First-principles data

We ran rSCAN on Ta2NbSi6 in C222 and found that its DOS near E$_{F}$ (about ±0.2 eV) is 0.357 states/eV per atom. We ran GGA-PBEsol on WTiO$_{4}$ in #65 (+3% uniaxial strain along [010], other dimensions held) and found that its DOS near E$_{F}$ (about ±0.2 eV) is 0.591 states/eV per atom, its E$_{strain}$ is 13.04 meV atom⁻¹ and its tension-positive uniaxial stress is 12.97 GPa. We ran r2SCAN+rVV10 on B2 MnRh and found that its DOS near E$_{F}$ (about ±0.2 eV) is 0.816 states/eV per atom, its spin polarisation near the Fermi level is 67.46 %, its Voigt–Reuss–Hill shear modulus is 92.27 GPa, its Young's modulus (Voigt–Reuss–Hill average) is 238.7 GPa, its stiffness matrix element C11 is 283.6 GPa and its stiffness matrix element C12 is 147.0 GPa. When In2GaAlSb4 in P3m1 is calculated with PBE+D3(BJ) (remark: doubtful), the DOS near E$_{F}$ (about ±0.2 eV) is 0.026 states/eV per atom. When Sn$_{3}$P$_{2}$S$_{3}$ in #189 is calculated with PW91, the DOS near E$_{F}$ (about ±0.2 eV) is 0.510 states/eV per atom. When NbMoCN in P3m1 (+3% uniaxial strain along [1-100], other dimensions held) is calculated with LDA, the DOS near E$_{F}$ (about ±0.2 eV) is 0.314 states/eV per atom. When Cs2CuBiCl6 in P4/mmm is calculated with GGA-PBE (remark: doubtful), the DOS near E$_{F}$ (about ±0.2 eV) is 0.202 states/eV per atom. When SbTaAs$_{2}$Cl$_{2}$ in #156 (at 2 GPa) is calculated with PBE+D3(BJ), the DOS near E$_{F}$ (about ±0.2 eV) is 0.765 states/eV per atom.